Calculated properties

When monoclinic C₄Hf₃Sc (space group P2/c, monoclinic) is calculated with DFT-r2SCAN, the resistivity times mean free path along worst axis is 14.2 ×10⁻¹⁶ Ω m².

We ran DFT-r2SCAN on triclinic Al₂Au₃Cu₄ (space group P1̄, triclinic) and found that its plasma frequency is 6.93 eV, its rms Fermi velocity is 9.61 ×10⁵ m/s, its resistivity times mean free path is 10.3 ×10⁻¹⁶ Ω m², its lowest plasma frequency is 6.27 eV, its highest plasma frequency is 7.46 eV and its resistivity times mean free path along best axis is 9.03 ×10⁻¹⁶ Ω m².

When tetragonal CrMoTa₂ (space group P4/mmm, tetragonal) is calculated with DFT-r2SCAN, the reflectance (450 nm) is 53 %, the reflectance (550 nm) is 52 %, the reflectance (633 nm) is 52 % and the reflectance (650 nm) is 53 %.

We ran DFT-r2SCAN on tetragonal As₂MnSr (space group P4/nmm, tetragonal) and found that its permittivity at 633 nm (ε1) is 4.3 and its permittivity at 633 nm (ε2) is 5.2.